DFT results

amorphous Ti16Ta14.8O69.1
functional: r2SCAN+rVV10
remark: a learned potential made the glass
volumetric mass density: 6.048 g/cm3
Young's modulus E: 107 GPa
mean cationic coordination number ⟨CN⟩: 5.60
mean bond distance: 1.949 Å
formation energy per atom: -3.15 eV per atom

amorphous Zr27.6Y4.5Al2.4O65.5
functional: r2SCAN+rVV10
remark: a learned potential made the glass
volumetric mass density: 5.340 g/cm3
Young's modulus E: 131 GPa
mean cationic coordination number ⟨CN⟩: 6.38
mean bond distance: 2.144 Å
formation energy per atom: -3.66 eV per atom

amorphous Hf11.3Sn9.8Zn9.8In6.8O62.3
functional: r2SCAN+rVV10
remark: a learned potential made the glass
volumetric mass density: 7.360 g/cm3
Young's modulus E: 117 GPa
mean cationic coordination number ⟨CN⟩: 5.59
mean bond distance: 2.081 Å
formation energy per atom: -2.38 eV per atom

amorphous Hf25.9Si9.1O55.3N9.8
functional: r2SCAN+rVV10
remark: a learned potential made the glass
volumetric mass density: 7.884 g/cm3
Young's modulus E: 143 GPa
mean cationic coordination number ⟨CN⟩: 5.67
mean bond distance: 2.035 Å
formation energy per atom: -3.19 eV per atom

amorphous Al23.3Y15.5Sr4.3O45.5N11.4
functional: r2SCAN+rVV10
remark: a learned potential made the glass
volumetric mass density: 4.062 g/cm3
Young's modulus E: 120 GPa
mean cationic coordination number ⟨CN⟩: 5.08
mean bond distance: 2.134 Å
formation energy per atom: -3.03 eV per atom

amorphous arsenic-tellurium-selenium (5 at.% As, 90 at.% Te and 5 at.% Se)
functional: r2SCAN+rVV10
remark: a learned potential made the glass
volumetric mass density: 5.625 g/cm3
Young's modulus E: 18.0 GPa
average atomic coordination: 2.34
mean bond distance: 2.813 Å
formation energy per atom: 0.121 eV per atom

amorphous arsenic-tellurium-selenium (16 at.% As, 46 at.% Te and 38 at.% Se)
functional: r2SCAN+rVV10
remark: a learned potential made the glass
volumetric mass density: 5.081 g/cm3
Young's modulus E: 16.5 GPa
average atomic coordination: 2.27
mean bond distance: 2.601 Å
formation energy per atom: 0.0637 eV per atom

amorphous Zr58Ti42 oxide
functional: r2SCAN+rVV10
remark: a learned potential made the glass
volumetric mass density: 4.945 g/cm3
Young's modulus E: 130 GPa
mean cationic coordination number ⟨CN⟩: 6.24
mean bond distance: 2.063 Å
formation energy per atom: -3.51 eV per atom

amorphous Al80Li20 oxide
functional: r2SCAN+rVV10
remark: a learned potential made the glass
volumetric mass density: 2.904 g/cm3
Young's modulus E: 142 GPa
mean cationic coordination number ⟨CN⟩: 4.35
mean bond distance: 1.834 Å
formation energy per atom: -3.10 eV per atom

nickel-aluminum glass (81 at.% Ni and 19 at.% Al)
functional: r²SCAN
remark: a learned potential made the glass
volumetric mass density: 7.829 g/cm3
average atomic coordination: 12.2
mean bond distance: 2.492 Å
formation energy per atom: -0.156 eV per atom

amorphous Ni53Pt29Cu9P9
functional: r²SCAN
remark: a learned potential made the glass
volumetric mass density: 12.90 g/cm3
average atomic coordination: 11.8
mean bond distance: 2.563 Å

amorphous Hf20.3Al6.2Zr6.2Si1.7O65.6
functional: r2SCAN+rVV10
remark: a learned potential made the glass
volumetric mass density: 7.312 g/cm3
Young's modulus E: 127 GPa
mean cationic coordination number ⟨CN⟩: 5.89
mean bond distance: 2.046 Å
formation energy per atom: -3.58 eV per atom

iron-cobalt-yttrium glass (53 at.% Fe, 33 at.% Co and 14 at.% Y)
functional: r²SCAN
remark: a learned potential made the glass
volumetric mass density: 7.196 g/cm3
average atomic coordination: 12.2
mean bond distance: 2.696 Å
formation energy per atom: 0.0485 eV per atom

amorphous Zr28.9Sr10.7O44.1N16.3
functional: r2SCAN+rVV10
remark: a learned potential made the glass
volumetric mass density: 5.159 g/cm3
Young's modulus E: 111 GPa
mean cationic coordination number ⟨CN⟩: 6.03
mean bond distance: 2.274 Å
formation energy per atom: -3.00 eV per atom

amorphous Si22.5B10.5Ge2.1O64.9
functional: r2SCAN+rVV10
remark: a learned potential made the glass
volumetric mass density: 2.182 g/cm3
Young's modulus E: 49.9 GPa
mean cationic coordination number ⟨CN⟩: 3.71
mean bond distance: 1.566 Å
formation energy per atom: -2.76 eV per atom

amorphous Co53Fe27Zr14Si6
functional: r²SCAN
remark: a learned potential made the glass
volumetric mass density: 7.898 g/cm3
average atomic coordination: 12.5
mean bond distance: 2.630 Å
formation energy per atom: -0.0638 eV per atom